Calculated properties

Calculations on the silicon recoil atom in SiO2 (180-atom α-quartz-type supercell at 0 K, primary knock-on atom with 4 bonded O neighbors, impulse tilted approx. 3° from [11-20] and 56° from the direction toward one of them, Si atom at forward distance 4.9 Å and perpendicular distance 0.3 Å) with r2SCAN molecular dynamics (remark: this method missed its lab check in oxides) yield a displacement threshold energy Ed for creating a stable defect of any kind of 34.2 eV.